HSE06 at r2SCAN's lattice run on zinc-blende InP in F-43m, Si on In's site next to a vacancy of In, charge -2, Cs symmetry, local vibrational mode: the 2nd highest of 6 found about its light atoms (remark: further local modes may be missing) finished: harmonic wavenumber for a supercell of 64 lattice sites with single-k-point sampling = 404 cm-1
r2SCAN run on 4H-SiC, H-Cl pair (H_i–Cl_C), 4H polytype, charge +2, Cs symmetry, local vibrational mode: the 3rd highest of 3, a bend or wag of H across its bond to Si (remark: the structure may be metastable in r2SCAN) finished: harmonic frequency = 1288 cm-1
RPBE at r2SCAN's lattice run on monoclinic ZrO2 in P21/c, no. 14, N at an interstitial site (N_i), charge +2, C1 symmetry, local vibrational mode: the 2nd highest of 2, an asymmetric O-N-O stretch (remark: its lab check passed, but had no case like this) finished: harmonic frequency = 895 cm-1
ωB97X-D3(BJ) run on gaseous RuOBr2⁺, doublet, cation of: dibromooxoruthenium finished: harmonic frequency 1 of 6 (lowest to highest) = 84 cm-1, harmonic frequency 2 of 6 (lowest to highest) = 95 cm-1, harmonic frequency 3 of 6 (lowest to highest) = 199 cm-1, harmonic frequency 4 of 6 (lowest to highest) = 324 cm-1, harmonic frequency 5 of 6 (lowest to highest) = 394 cm-1, harmonic frequency 6 of 6 (lowest to highest) = 1156 cm-1
PBEsol run on GaN(10-10) surface with each top-layer Ga capped by one NH2 and each top-layer N by one H, band of the antisymmetric N-H stretch of weakly hydrogen-bonded NH2 bonded to Ga (6 modes per cell), in-plane cell area of 1.0 nm² finished: intensity-weighted mean harmonic frequency = 3434 cm-1
HSE06 at r2SCAN's lattice run on α-Al2O3 in R-3c, N on O's site next to a vacancy of Al, charge +4, C1 symmetry, local vibrational mode: the highest of 3, mainly a stretch of O-N (remark: its lab check passed, but had no case like this) finished: harmonic frequency = 1704 cm-1
r2SCAN+rVV10 run on otherwise H-covered Si(001)-2×1, band of the Si-Si stretch of SiH2 bonded to Cl and Si (mixed with the motion of the slab's own bonds; one mode per cell) at the reacting site after the step SiH2Cl2(g) → SiH2Cl* + Cl* (at the two atoms of one dimer (bare Si and bare Si)), 2.4 nm² cell (remark: the product may have lower forms) finished: harmonic vibrational frequency = 465 cm-1, ω_harm (D in place of H) = 457 cm-1
PBEsol at r2SCAN's lattice run on low quartz (SiO2), F-B pair (F_O–B_Si), charge 0, C1 symmetry, local vibrational mode: the 2nd highest of 5 (remark: its lab check passed, but had no case like this) finished: harmonic frequency = 1323 cm-1
r2SCAN run on c-In2O3, H-C pair (H_i–C_O), charge +1, C1 symmetry, local vibrational mode: the highest of 6, mainly a stretch of C-H finished: harmonic frequency = 2849 cm-1, harmonic frequency with the defect's H replaced by D = 2085 cm-1, ω_harm (¹²C → ¹³C at the defect's C) = 2841 cm-1
rev-vdW-DF2 run on AlN(10-10) surface with each top-layer Al capped by one NH2 and each top-layer N by one H, band of the C-H stretch of CH3 bonded to N (mixed with the antisymmetric C-H stretch of CH3 bonded to N; the 2nd highest in wavenumber of 3 such; one mode per cell) at the reacting site after the step N-H* + Hf(NMe2)4 → N-Hf(NMe2)3* + HNMe2, in-plane cell area of 0.9 nm² (remark: the product may have lower forms) finished: harmonic vibrational frequency = 2868 cm-1
ωB97X-D3(BJ) run on gaseous P(O)H⁺, doublet, cation of: hydridooxophosphorus finished: harmonic frequency 1 of 3 (lowest to highest) = 529 cm-1, harmonic frequency 2 of 3 (lowest to highest) = 1284 cm-1, harmonic frequency 3 of 3 (lowest to highest) = 2004 cm-1
PBEsol run on (2×1)-reconstructed Ge(100) surface with each dimer capped by one OH and one H and all OH on the same side of the row, band of the Ge-O stretch of OH bonded to Ge (one mode per cell) at the reacting site after the step O-H* + Hf(NMe2)4 → O-Hf(NMe2)3* + HNMe2, in-plane cell area of 1.3 nm² (remark: the product may have lower forms) finished: harmonic vibrational frequency = 668 cm-1
ωB97X-D3(BJ) run on gaseous PH2I, name: iodophosphine finished: harmonic frequency 1 of 6 (lowest to highest) = 374 cm-1, harmonic frequency 2 of 6 (lowest to highest) = 784 cm-1, harmonic frequency 3 of 6 (lowest to highest) = 792 cm-1, harmonic frequency 4 of 6 (lowest to highest) = 1132 cm-1, harmonic frequency 5 of 6 (lowest to highest) = 2455 cm-1, harmonic frequency 6 of 6 (lowest to highest) = 2462 cm-1
PBEsol run on β-Si3N4(0001) with 6.0 NH2 and 6.0 NH per nm², band of the rock of CH2 bonded to C and N (mixed with the rock of CH3 bonded to C; the higher in wavenumber of 2 such; one mode per cell) at the reacting site after the step N-H* + Hf(NEtMe)4 → N-Hf(NEtMe)3* + HNEtMe, 1.5 nm² cell (remark: such values missed their lab check in r2SCAN+rVV10; the product may have lower forms) finished: harmonic vibrational frequency = 1144 cm-1
PBEsol run on hydroxylated monoclinic HfO2(-111), with 2.3 terminal OH and 2.3 bridging OH per nm², band of the O-H stretch of hydrogen-bonded OH bonded to two Hf (the higher in wavenumber of 2 such; one mode per cell) at the reacting site after the step O-H* + MoO2Cl2 → O-MoO2Cl* + HCl, 1.3 nm² cell (remark: such values missed their lab check in r2SCAN+rVV10; the product may have lower forms) finished: harmonic vibrational frequency = 3495 cm-1
ωB97X-D3(BJ) run on gaseous WO2F⁺, singlet, cation of: fluorodioxotungsten finished: harmonic frequency 1 of 6 (lowest to highest) = 240 cm-1, harmonic frequency 2 of 6 (lowest to highest) = 266 cm-1, harmonic frequency 3 of 6 (lowest to highest) = 397 cm-1, harmonic frequency 4 of 6 (lowest to highest) = 775 cm-1, harmonic frequency 5 of 6 (lowest to highest) = 1088 cm-1, harmonic frequency 6 of 6 (lowest to highest) = 1145 cm-1